LiTaTeO₆ (R3, rhombohedral) | r²SCAN (remark: with most of the surface rearranged) | crystal elongation from the Wulff construction 1 | flatness of the equilibrium crystal shape 1.03
LiNdTi₂O₆ (Pmc2₁, orthorhombic) | r²SCAN (remark: 4f moments left out) | extraction voltage of the most weakly bound Li atom 5.15 V | V(pristine) − V(with one vacancy) for the most weakly bound Li atom -1.4 Å^3 | Eb of the most loosely bound Li atom 5.15 eV | ΔM_tot of the cell on removal of one Li atom 1 μ_B
Y₆Bi₁₇PtO₃₆ (P1, triclinic) | HSE06 | computed direct band gap 1.74 eV
NaGdSe₂ (R3̄m, rhombohedral) | r²SCAN | formation energy from the elements -1.96 eV/atom
M'-TbTaO₄ | r²SCAN | modulus of rigidity 78 GPa | Young's modulus 203 GPa
MoO₃-II | r2SCAN+rVV10 | net spin moment 0.00 μB per atom
MgGa₂Al (Pnma, orthorhombic) | r2SCAN+rVV10 | incompressibility 67 GPa
Bi₄Ge₃O₁₂ (I4̄3d, cubic) | G0W0@r2SCAN (with r2SCAN's spin-orbit coupling added) | computed G0W0+SOC direct band gap 5.22 eV | lowest direct bandgap relative to the fundamental bandgap (one-shot GW with spin-orbit interaction) 0.05 eV
Ba2IrO4 (I4/mmm) | r2SCAN+rVV10 (remark: the magnetic order is undecided) | net spin moment 0.00 μB per atom
Ca₈Mo₁₅O₃₂Se (P1, triclinic) | r2SCAN+U | volumetric mass density 5.16 g/cm³ | decomposition energy ΔEd (compound minus competing phases) 102 meV per atom
Dy₂InSe (Cmcm, orthorhombic), neutral vacancy on the In sublattice (VIn) | r²SCAN (remark: 4f moments left out) | total magnetic moment change ΔM upon vacancy formation 0.00 μ_B
Ag₅Al (P6̄2m, hexagonal) | r²SCAN | modulus of rigidity 29 GPa | Young's modulus 80 GPa
Sr₂CuGaO₃S (P4/nmm, tetragonal) | derived from HSE06, and from the study of doping limits (r2SCAN, against HSE06's band edges) | width of the Fermi-level window between the doping limits 1.12 eV
Sr₃Zn₂Bi₄ (C2/m, monoclinic) | r2SCAN+rVV10 | atomic volume 31.2 Å³/atom
Y₂MnFeO₆ (P2₁/c, monoclinic), neutral vacancy on the Mn sublattice (VMn), Mn-rich growth conditions | r2SCAN+U | formation energy E_f 3.83 eV
Ti₄Hg₂N (Fd3̄m, cubic) | PBEsol | atomic volume 15.2 Å³/atom